According to r2SCAN+rVV10//rev-vdW-DF2, H* on Ir(111) with 23.6 pre-adsorbed B* per nm² (slab area 1.61 × 10⁻¹⁴ cm² per cell) (remark: the same calculation in rev-vdW-DF2 missed its lab check on clean surfaces; the search may have missed a lower arrangement of the layer; the clean surface's cell may differ in width) has a change in adsorption energy from the clean surface (positive if weaker) of -0.27 eV.
At the PBEsol ΔSCF on r2SCAN+rVV10 geometries level, a Si atom (in C5H15N2Si; bonded to 2 N and C, and to 2 W of the surface) of reacted SiMe2(NMe2)2 (split into C5H15N2Si (on W) and CH3 (on W)) on bare W(110) (coverage 0.88 per nm²) (remark: its lab check passed, but had no case like this; other products may be lower) shows a core-level Si 2p3/2 binding energy (from the Fermi level, calibrated to one measured line) of 100.24 eV.
At the optB88-vdW on rev-vdW-DF2 geometries level, an ordered monolayer of the alkyne C10H18 (R-C≡CH → RCC* + ½ H2, R = octyl) on unmodified cobalt (0001) (areal density 3.81 nm⁻², 1-molecule supercell) (remark: not checked against measurements) shows a reaction energy per molecule (from the uncoated surface and the gas, negative if favourable) of -2.71 eV.
At the ωB97M-V//ωB97X-D3(BJ) level, the gas-phase ion-pair formation e⁻ + Ti(vinyl)Cl3 → TiCl3⁻ + C2H3⁺ + e⁻ (remark: not checked against measurements; unsure, as CCSD(T) disagrees) shows a thermochemical threshold energy at 0 K of 8.67 eV.
According to transition-state theory on HSE06-D3(BJ)//r2SCAN+rVV10, the reaction C6H6N* + H* → aniline at a full inhibitor layer of aniline (bound by aniline + OH* → C6H6N* + H2O; 4.2 per nm²) on Cu$_2$O(100) model of the Cu native oxide, with 5.6 bridging OH sites per nm² (1.43 nm² of surface per supercell) (remark: r2SCAN+rVV10 missed its lab check on layers' densities and losses; a higher saddle may lie on the way; the loss may only thin the layer) has a log10 of the net rate per site in s⁻¹, ignoring competing reactions (150 °C) of -29.0, a log10 of the net rate per site in s⁻¹, ignoring competing reactions (250 °C) of -19.9, a log10 of the net rate per site in s⁻¹, ignoring competing reactions (350 °C) of -13.8 and a log10 of the net rate per site in s⁻¹, ignoring competing reactions (450 °C) of -9.3.
At the r2SCAN+rVV10//rev-vdW-DF2 level, adsorbed SiH on the (110) surface of molybdenum (slab area 1.12 × 10⁻¹⁴ cm² per cell) (remark: the surface itself rearranges) shows a mean formation energy per adsorbate (15.2 per nm², against SiH4(g) and H2(g)) of -0.97 eV.
At the HSE06 on r2SCAN geometries level, a Ga atom (bonded to 5 O; 3.25 Å from the defect) at an O vacancy holding one H (charge -1; as H on metal; the missing O was bonded to 1 In, 1 Ga and 1 Zn; nearest metals Ga at 1.7 Å, In at 2.1 Å, Zn at 2.5 Å, Ga at 2.9 Å and Ga at 3.1 Å) in amorphous 1:2:1 indium-gallium-zinc oxide (remark: such values missed their lab check; a learned potential made the glass; it may ionize in a larger cell; metals trap two of the electrons, and in HSE06 such forms are almost never as stable as charge +1) shows a quadrupole coupling C_Q of ⁷¹Ga of 8.8 MHz.
At the rev-vdW-DF2//r2SCAN+rVV10 level, B2H6 adsorbed on SiO$_2$ (amorphous, dried, strained exposed Si, 1.4 free OH/nm²) (1.45 nm² of surface per supercell) (remark: not checked against measurements; one patch of a glass that a learned potential made; the slab has a lower form) shows a molecular adsorption energy (negative if bound) of -0.39 eV.
At the LAK + Landauer transport level, N at the asymmetric Σ75 52.2° GB with planes (3 $\bar{4}$ 0)/(2 $\bar{1}$1 10) in face-centred cubic Rh (energetically lowest configuration sampled, 3.69 solute atoms per square nanometre) (remark: the same calculation in r2SCAN missed its lab check on pure metals' clean boundaries; the solute changed the boundary's structure; a lower structure may exist) shows a specific resistance added to the clean boundary's of 0.097 fΩ m², a specific resistance of 0.499 fΩ m², a mean electron reflection probability (incident from the (3 -4 0) grain) of 54.1 %, a mean electron reflection probability (incident from the (2 -11 10) grain) of 53.7 % and a Landauer conductance per area of 1.080 ×10¹⁵ S/m².
At the DFT (LDA) level, wz-GaN:Ca,Ti with 8.33% Ca and 8.33% Ti as percentages of all cation sites (cell and ions relaxed to zero stress, one Ga$_{40}$Ca$_4$Ti$_4$N$_{48}$ SQS cell, single ferroelectric domain) (remark: not checked against measurements) shows a piezoelectric constant e33 of 1.19 C/m², a piezoelectric constant e31 of -0.38 C/m², a piezoelectric constant e15 of -0.31 C/m² and a piezoelectric constant e31,f of a clamped film of -0.81 C/m².
At the LAK on r2SCAN geometries level, an In atom (bonded to 5 O; 2.72 Å from the defect) at interstitial H (charge -1; as a hydroxyl; nearest metals In at 2.6 Å, Ga at 2.7 Å, In at 2.7 Å, In at 2.7 Å and In at 2.8 Å) in amorphous 10:1:1 indium-gallium-zinc oxide (remark: such values missed their lab check, which had only other elements; a learned potential made the glass; it may ionize in a larger cell; metals trap two of the electrons, and in HSE06 such forms are almost never as stable as charge +1) shows a quadrupole coupling C_Q of ¹¹⁵In of -219 MHz.
According to rev-vdW-DF2, EtCp adsorbed on Si-terminated NiSi2(111) (remark: this method missed its lab check) has a formation energy (against CH4(g) and H2(g)) of 6.15 eV.
At the ωB97X-D3(BJ) level, gaseous TaHCl2⁺ (doublet, cation of: dichlorohydridotantalum) shows a harmonic wavenumber (mode 1 of 6 in ascending order) of 97 cm-1, a harmonic wavenumber (mode 2 of 6 in ascending order) of 289 cm-1, a harmonic wavenumber (mode 3 of 6 in ascending order) of 456 cm-1, a harmonic wavenumber (mode 4 of 6 in ascending order) of 478 cm-1, a harmonic wavenumber (mode 5 of 6 in ascending order) of 620 cm-1 and a harmonic wavenumber (mode 6 of 6 in ascending order) of 2016 cm-1.
According to r2SCAN-D4/SMD//B3LYP-D4 with 12 explicit outer waters, the complexation reaction [Si(OH)$_4$] + C$_6$H$_5$NO$_2$ ⇌ [Si(C$_6$H$_4$NO$_2$)(OH)$_3$] + H$_2$O in aqueous medium (ligand, in any protonation state: picolinate) (remark: not checked against measurements, and ωB97M-V/SMD's mean absolute error on binding constants is 1.8 log units) has a log10 of the equilibrium constant at 25 °C of -7.1.
According to harmonic transition-state theory on RPBE//rev-vdW-DF2, ligand-to-surface H transfer converting Ta(CH$_3$CH(CH$_2$)CH$_3$)(CH$_3$)$_3$Cl* to Ta(CH$_3$C(CH$_2$)CH$_3$)(CH$_3$)$_3$Cl* + H* on Al$_3$Ta(110) (Al-terminated) (remark: further bonds break past the saddle) has a log10 of the forward rate constant in s⁻¹ (200 °C) of 2.1, a log10 of the forward rate constant in s⁻¹ (300 °C) of 4.1, a log10 of the forward rate constant in s⁻¹ (400 °C) of 5.4 and a log10 of the backward rate constant in s⁻¹ (300 °C, per site at unit coverages) of 9.5.
At the LAK on r2SCAN geometries level, an O atom (bonded to 1 In and 3 Zn; 3.50 Å from the defect) at an O vacancy holding one H (charge +1; as H on metal; the missing O was bonded to 1 In, 1 Ga and 2 Zn; nearest metals Zn at 1.6 Å, In at 2.0 Å, Ga at 2.5 Å, Zn at 3.1 Å and Zn at 3.3 Å) in amorphous 1:1:2 indium-gallium-zinc oxide (remark: such values missed their lab check; a learned potential made the glass; includes a lasting rearrangement of the glass) shows a quadrupole coupling C_Q of ¹⁷O of -1.36 MHz.
At the transition-state theory on HSE06-D3(BJ)//r2SCAN+rVV10 level, the reaction N-H* + Hf(OiPr)4 → N-Hf(OiPr)3* + iPrOH (Hf(OiPr)4 = tetraisopropoxohafnium) at a full inhibitor layer of acetylacetone (enol) (bound by Hacac + NH2* → C5H7O2* + NH3; 3.4 per nm²) on amorphous Si$_3$N$_4$ film surface with NH$_2$ and NH site densities of 4.3 and 4.3 nm⁻², respectively (10 Pa gas pressure, 1.16 nm² cell) (remark: not checked against measurements; crowded by its periodic images; from a constrained structure, not a true saddle; its edge-sharing tetrahedra may be unusually reactive; one patch of a glass that a learned potential made; the slab has a lower form; with estimated vibrations) shows a Arrhenius activation energy of the reaction from the adsorbed state (250 °C) of 5.76 eV and a log10 of the rate constant of the reaction from the adsorbed state in s⁻¹ (250 °C) of -42.4.
According to ωB97M-V//ωB97X-D3(BJ), gaseous Ru(CO)3(OH2)⁺ (cation of: aquatricarbonylruthenium) has a ground-state spin multiplicity of 2.
At the RPBE on r2SCAN geometries level, Ga substituting for Ta at the (112) coherent twin boundary in Ta (space group Im$\bar{3}$m) (with an in-plane translation away from the ideal structure) (remark: not checked against measurements; the reference site may not be converged) shows a segregation energy (on the site nearest the fault plane, negative if bound) of -0.091 eV.
At the PBE0-D3(BJ)/SMD//B3LYP-D4 level, the Si–O bond-breaking reaction of the SiO$_2$ model cluster SiF$_3$-OSi(OH)$_3$ with HO$_2$⁻ (O–O bond retained) in water (3 additional explicit H₂O, etchant at 1 mol L⁻¹, associative reaction path) (remark: this method missed its lab check) shows a Gibbs energy of the reactant complex relative to the separated reactants (25 °C) of -18.5 kJ/mol, a Gibbs energy of the first transition state relative to the separated reactants (Si-O forms, 25 °C) of -13.7 kJ/mol, a Gibbs energy of the first intermediate relative to the separated reactants (adduct, 25 °C) of -18.8 kJ/mol, a Gibbs energy of the second intermediate relative to the separated reactants (adduct, 25 °C) of -64.4 kJ/mol, a Gibbs energy of the third transition state relative to the separated reactants (Si-O forms, 25 °C) of -35.1 kJ/mol and a Gibbs energy of the third intermediate relative to the separated reactants (adduct, 25 °C) of -43.0 kJ/mol.
According to DD-PBE0, a-In-Ga-O (In:Ga = 1:5) containing an O_i defect (site that forms a peroxide in charge state 0, with one O bonded to Ga at 2.00 and 2.02 Å and the other to Ga at 1.86 Å and In at 2.52 Å) (remark: a learned potential made the glass; not checked against measurements, and a related check on crystals missed; a single hole may be bound too weakly; one site in one model) has a transition level below conduction band (0/-1) of 1.11 eV, a transition level below conduction band (-1/-2) of 2.26 eV, a transition level above valence band (0/-1) of 3.31 eV and a transition level above valence band (-1/-2) of 2.16 eV.
At the PBE0-D3(BJ)//ωB97X-D3(BJ) level, dissociative ionization of gaseous Mo(NH$_2$)$_3$ by electron impact to give Mo(NH$_2$)$_2$ + NH$_2$⁺ + 2 e⁻ (remark: not checked against measurements) shows a thermochemical threshold energy at 0 K of 14.62 eV.
At the hybrid DFT (HSE06) level, a F$_{\mathrm{i}}$ center in zinc-blende CdS (space group F$\bar{4}$3m) (remark: a lower state may be missing; this method missed its lab check) shows a highest stable charge of 1 e and a lowest stable charge of -1 e.
At the r2SCAN+rVV10 level, wurtzite Al$_{0.75}$Sc$_{0.25}$N with substitutional Zn (2.08% of cations) and substitutional O (2.08% of anions) (fully relaxed, single Al$_{35}$Sc$_{12}$ZnN$_{47}$O SQS) shows a static permittivity perpendicular to c (at fixed strain) of 9.12 and a static permittivity along c (at fixed strain) of 11.94.
At the HSE06-D3//r2SCAN+rVV10 level, CO$_2$ on clean Si(100)-p(2×2) with buckled dimers (adsorbed as the whole molecule, 0.85 per square nanometre) (remark: the same calculation in r2SCAN+rVV10 missed its lab check) shows an adsorption energy (negative if bound) of -1.10 eV.
At the RPBE//rev-vdW-DF2 level, the surface reaction CH$_3$CH(CH$_2$)CH$_3$* → CH$_3$C(CH$_2$)CH$_3$* + H* on the Al-terminated γ-TiAl(110) surface (remark: not checked against measurements) shows a reaction energy (each species adsorbed separately) of 0.01 eV.
According to DFT (r2SCAN), a Ga atom (bonded to 4 O; 2.99 Å from the defect) at an O vacancy holding two H (charge 0; as two H on metals; the missing O was bonded to 2 In, 1 Ga and 1 Zn; nearest metals Ga at 2.0 Å, In at 2.4 Å, Zn at 2.4 Å, In at 2.5 Å and In at 3.2 Å) in amorphous 4:1:1 indium-gallium-zinc oxide (remark: not checked against measurements; a learned potential made the glass; with the core hole its sign may differ) has an initial-state Ga 1s binding-energy shift (relative to its element's mean in the defect-free film) of 0.10 eV and an initial-state Ga 1s binding-energy shift (relative to the same atom without the defect) of 0.08 eV.
According to r2SCAN+rVV10, an I atom (in H2ISi; bonded to Si, and to 3 Cu of the surface) of reacted SiH2I2 (split into H2ISi (on Cu) and I (on Cu)) on Cu(111) (clean surface) (adsorbed at a surface density of 1.14 × 10¹⁴ per cm²) (remark: other products may be lower) has a bond length I-Si of 2.79 Å, a shortest bond length I-Cu (to the surface) of 2.75 Å, a longest bond length I-Cu (to the surface) of 2.86 Å and a height above the adsorbate-free surface's top heavy atom of 2.4 Å.
According to RPBE//rev-vdW-DF2, adsorbed AlCl on the (0001) surface of ruthenium (slab area 1.02 × 10⁻¹⁴ cm² per cell) (remark: not checked against measurements; at best metastable in rev-vdW-DF2; a forced packing, past saturation) has a mean adsorption energy per adsorbate (negative if bound) (13.8 per nm²) of -1.24 eV.
According to RPBE, the CsCl-type NiAl(110)/6.9 C atoms per nm²/CsCl-type NiAl(110) junction (bottom-to-top order, close-packed directions parallel) (remark: the same calculation in r2SCAN missed its lab check; an idealized interface; a lower structure may exist) has a work of separation (at the weakest cut) of 2.11 J/m².
At the PBE0-D3(BJ) level, gaseous VCp2 shows a V-C distance (centre to ligand) of 2.267 Å, an intrinsic atomic orbital charge on the central V of 1.01 e and a Bader charge on the central V of 1.24 e.
At the PBE0-D3(BJ)//ωB97X-D3(BJ) level, the gas-phase dissociative ionization e⁻ + IrCp(NMe3) → Ir(NMe3)⁺ (rearranged) + Cp + 2 e⁻ (remark: not checked against measurements) shows a thermochemical threshold energy at 0 K of 9.31 eV.